Simulation summary

Within CCSD(T) embedded in RPA+, silver hopping between interstitial positions in zinc-blende gallium monophosphide (q=+1) (remark: The region's orbitals weren't clearly set apart from the rest in both structures, so the two regions may not be alike) is found to have an E_m (3D) of 0.41 eV. Zn vacancy in Ca2ZnN2 in I4/mmm (in the growth that favours it most) was studied in r2SCAN with HSE06 band edges, where its defect formation energy with E_F halfway between the VBM and CBM equals 1.63 eV. Within HSE06, the pseudobrookite-type Ga2TiO5(100) surface (outermost layer Ga2TiO5, subsurface Ga2TiO5, from the bulk band edges) is found to have an electron affinity of 3.04 eV. O vacancy in Cd3SiO5 in P4/nmm (site 2c at 0.25 0.25 0.89) was studied in r2SCAN with HSE06 band edges (remark: further charges may be stable), where its PL FWHM (300 K, hole capture, initial charge +1) equals 0.57 eV. A dilute substitutional tantalum impurity at the molybdenum site in molybdenum hemicarbide in P-31m, No. 162 was studied in r2SCAN (remark: with a chemical potential of -0.02 eV for the replaced atom), where its heat of solution with respect to the pure elemental solute equals -0.96 eV. The neutral selenium vacancy in SnSeS in P6_3mc, No. 186 (Se-rich) was studied in r2SCAN+rVV10, where its formation enthalpy equals 1.81 eV. the LiSr2Al(CN2)4(11-1) surface in C2/c, No. 15 (outermost layer LiAl, subsurface 3 N, from the bulk band edges) was studied in HSE06, where its ionisation energy equals 7.14 eV. Within r2SCAN, the Hf3AlN(010) surface in Cmcm, No. 63 (outermost layer a half layer of Al, subsurface 2 Hf) is found to have a vacuum work function of 4.76 eV. the antiperovskite Fe3PtN(111) surface (outermost layer Fe3Pt, subsurface N) was studied in r2SCAN, where its vacuum work function equals 4.93 eV. the orthorhombic perovskite cupric selenite(001) surface (outermost layer O, subsurface 2 O) was studied in r2SCAN, where its vertical relaxation of surface oxygen (negative towards the centre of the slab) equals -1.00 angstrom. A substitutional carbon impurity at the arsenic site in CaAl2Si2-type BaCd2As2 was studied in HSE06, where its charge-state transition level (0/−) referenced to the VBM equals 0.01 eV and its charge-state transition level (0/−) under the CBM equals 0.97 eV. the BiGa2S4(101) surface in P4/nnc, No. 126 (outermost layer a half layer of S, subsurface a half layer of Ga, a half layer of S, S, Ga, S and Bi) was studied in r2SCAN, where its vertical relaxation of surface sulfur (negative towards the centre of the slab) equals -0.06 angstrom.